Calculated properties

| crystal | space group | system | functional | remark | result |
|---|---|---|---|---|---|
| anatase titanium dioxide | I41/amd | Na-on-Ti substitution | r²SCAN | this charge state isn't settled | distance from the Na atom to its nearest neighbour, O (charge 0) 2.02 Å; displacement of the Na atom from the lattice site (charge 0) 0.14 Å |
| ZrO2 | Pca21 | interstitial Na | r²SCAN | - | distance from the Na atom to its nearest neighbour, O (charge 0) 2.02 Å |
| HfZrO4 | Cmmm | interstitial Na | r²SCAN | - | distance from the Na atom to its nearest neighbour, O (charge 0) 2.04 Å |
| quartz-type germanium dioxide | - | Na-on-Ge substitution | DD-RSH-CAM | this charge state isn't settled | distance from the Na atom to its nearest neighbour, O (charge -3) 2.17 Å; displacement of the Na atom from the lattice site (charge -3) 0.31 Å |
| rutile SnO2 | P42/mnm | Na on Sn's site | HSE | this charge state isn't settled | distance from the Na atom to its nearest neighbour, O (charge +1) 2.15 Å; displacement of the Na atom from the lattice site (charge +1) 0.00 Å; distance from the Na atom to its nearest neighbour, O (charge 0) 2.05 Å; displacement of the Na atom from the lattice site (charge 0) 0.33 Å; distance from the Na atom to its nearest neighbour, O (charge -1) 2.18 Å; displacement of the Na atom from the lattice site (charge -1) 0.01 Å |
| sinoite (disilicon dinitride oxide) | - | Na-on-Si substitution | HSE | this charge state isn't settled | distance from the Na atom to its nearest neighbour, O (charge -2) 2.05 Å; displacement of the Na atom from the lattice site (charge -2) 1.81 Å; distance from the Na atom to its nearest neighbour, O (charge -3) 2.00 Å; displacement of the Na atom from the lattice site (charge -3) 0.33 Å |
| ferroelectric LiNbO3 | R3c | Na on Nb's site | HSE | this charge state isn't settled | distance from the Na atom to its nearest neighbour, O (charge 0) 2.09 Å; displacement of the Na atom from the lattice site (charge 0) 0.49 Å; distance from the Na atom to its nearest neighbour, O (charge -4) 2.18 Å; displacement of the Na atom from the lattice site (charge -4) 0.04 Å |
| YAG (Y3Al5O12) | Ia-3d | Na on Y's site | DD-RSH-CAM | - | distance from the Na atom to its nearest neighbour, O (charge 0) 2.32 Å; displacement of the Na atom from the lattice site (charge 0) 0.13 Å; distance from the Na atom to its nearest neighbour, O (charge -1) 2.31 Å; displacement of the Na atom from the lattice site (charge -1) 0.13 Å; distance from the Na atom to its nearest neighbour, O (charge -2) 2.39 Å; displacement of the Na atom from the lattice site (charge -2) 0.00 Å |
| indium gallium zinc oxide | R3m | Na-on-In substitution | HSE | - | distance from the Na atom to its nearest neighbour, O (charge 0) 2.19 Å; displacement of the Na atom from the lattice site (charge 0) 0.30 Å; distance from the Na atom to its nearest neighbour, O (charge -1) 2.29 Å; displacement of the Na atom from the lattice site (charge -1) 0.08 Å; distance from the Na atom to its nearest neighbour, O (charge -2) 2.34 Å; displacement of the Na atom from the lattice site (charge -2) 0.01 Å |